Simulation summary

- amorphous SiO2 with 4.1 OH per nm², C atom (in a molecule with no bond to the surface; bonded to 2 H, N and C) of intact adsorbed (3-aminopropyl)triethoxysilane, coverage 0.69 per nm²: PBEsol ΔSCF on r²SCAN+rVV10 geometries (remark: not checked against measurements; one small patch, and a learned potential made the glass; the surface is metastable, as it has a lower form) core-level C 1s binding-energy shift (relative to C bonded to 2 H, N and C in gaseous APTES) 0.39 eV
- 0.25 ML O(hcp)/Ru(0001)-(2×2), C atom (in C9H15Pt; bonded to 2 H and C, and to 2 Ru of the surface) of the adsorbed product of the step Pt(MeCp)Me3 → C9H15Pt* + H* (Pt(MeCp)Me3 dissociates at a C-H bond of the ring's methyl), adsorbed at an areal density of 0.99/nm²: PBEsol ΔSCF on r²SCAN+rVV10 geometries (remark: not checked against measurements; the product may have lower forms) core-level C 1s binding-energy shift (relative to C bonded to 3 H and C in gaseous Pt(MeCp)Me3, after adding the adsorbate-free surface's work function) -1.43 eV
- bare α-Al2O3 (0001) substrate, C atom (in C2H5; bonded to 3 H and C) of reacted GaEt3 (split into C4H10Ga (on Al and O) and C2H5 (on Al)), adsorbed at an areal density of 0.73/nm²: HSE06 ΔSCF on r²SCAN+rVV10 geometries (remark: not checked against measurements; other products may be lower) carbon 1s core-electron binding energy shift (ΔCEBE) relative to the C site bonded to 3 H and one C in gaseous Ga(C2H5)3 -1.20 eV
- hydroxyl-covered monoclinic HfO2(-111) with OH densities of 2.3 nm⁻² (terminal) and 2.3 nm⁻² (bridging), C atom (bonded to H and 2 N; C-N 1.33 to 1.34 Å) of intact adsorbed 1,2,4-triazole, adsorbed at an areal density of 0.76/nm²: HSE06 ΔSCF on r²SCAN+rVV10 geometries (remark: not checked against measurements) core-level C 1s binding-energy shift (relative to C bonded to H and 2 N in gaseous triazole, 1.32 and 1.36 Å from its heavy neighbours) -0.44 eV